| formula | symmetry | case | theory | remark | Np↑ − Np↓ in the atom's PAW sphere [electrons] |
|---|---|---|---|---|---|
| 2H-AlN | - | Hg substitutional on Al, charge +1, spin 1, about Cs symmetry, nucleus: N with 3 Al at 1.85 to 1.90 Å and 1 Hg at 2.11 Å, 3.52 Å from the atom with the most spin, mean of 2 alike | HSE | - | 0.122 |
| monoclinic ZrO2 | P21/c | H–Si defect pair (H_i–Si_Zr), charge 0, spin 1/2, about C1 symmetry, nucleus: O with 3 Zr at 2.10 to 2.20 Å, 2.63 Å from the atom with the most spin | HSE | this charge is never the stable one | 0.019 |
| monoclinic HfO2 | P21/c | Ti on Hf's site next to interstitial N, charge +2, spin 1/2, about C1 symmetry, nucleus: O with 1 N at 1.36 Å, 1 Ti at 2.22 Å and 2 Hf at 2.29 to 2.40 Å, 1.36 Å from the atom with the most spin | HSE | - | 0.084 |
| hexagonal La2O3 | P-3m1 | Zn on La's site, charge +2, spin 3/2, about C3v symmetry, nucleus: O with 4 La at 2.29 to 2.47 Å, 4.93 Å from the atom with the most spin, mean of 3 alike | HSE | a lower, rearranged state exists; the ground state is unsure | 0.017 |
| zincite (ZnO) | - | Pd substitutional on Zn, charge 0, spin 1, about Cs symmetry, nucleus: O with 4 Zn at 1.98 to 2.00 Å, 3.06 Å from the atom with the most spin | HSE | - | 0.011 |
| cubic Y2O3 | Ia-3 | Cl substitutional on O, charge -1, spin 1, about C1 symmetry, nucleus: O with 4 Y at 2.23 to 2.28 Å, 6.76 Å from the atom with the most spin | HSE | - | 0.015 |
| zircon-type HfSiO4 | - | P–B defect pair (P_Si–B_Si), charge -1, spin 1/2, about C1 symmetry, nucleus: O with 1 P at 1.60 Å and 2 Hf at 2.21 to 2.27 Å, 1.6 Å from the atom with the most spin | HSE | this charge is never the stable one | 0.017 |
| α-Al2O3 | R-3c | Mg–Mg defect pair (Mg_Al–Mg_Al), charge +1, spin 3/2, about C1 symmetry, nucleus: O with 2 Al at 1.83 to 1.97 Å and 2 Mg at 1.99 to 2.28 Å, with the most spin, mean of 2 alike | HSE | the ground state is unsure | 0.581 |
| periclase (MgO) | - | vacancy–Sc defect pair (V_Mg–Sc_Mg), charge +1, spin 1, about C2v symmetry, nucleus: O with 5 Mg at 2.12 to 2.23 Å, with the most spin, mean of 2 alike | HSE | HSE06, which gave the structure, may spread the hole too far | 0.610 |
| β-Si3N4 | P63/m | Cd on Si's site, charge -1, spin 1/2, about Cs symmetry, nucleus: N with 3 Si at 1.72 to 1.74 Å, 2.73 Å from the atom with the most spin, mean of 2 alike | HSE | - | 0.018 |
| wurtzite GaN | P63mc | vacancy–In defect pair (V_Ga–In_Ga), charge -2, spin 1/2, about Cs symmetry, nucleus: N with 4 Ga at 1.94 to 1.97 Å, 2.96 Å from the atom with the most spin, mean of 2 alike | HSE | - | 0.029 |
| HfZrO4 | Pc | F on O's site next to Sc on Hf's site, polar orthorhombic phase, Hf and Zr in alternate (001) planes, charge +1, spin 1/2, on the O site with 2 Hf and 1 Zr at a mean 2.11 Å, about C1 symmetry, nucleus: O with 2 Zr at 2.16 to 2.27 Å and 1 Sc at 2.25 Å, with the most spin | HSE | a lower, rearranged state exists | 0.657 |
| monoclinic Ga2O3 | - | Li–Ca defect pair (Li_Ga–Ca_Ga), charge 0, spin 1/2, on the Ga site with 4 O at a mean 1.84 Å and the Ga site with 6 O at a mean 2.00 Å, about C1 symmetry, nucleus: O with 3 Ga at 1.84 to 1.94 Å, 2.57 Å from the atom with the most spin | HSE | - | 0.010 |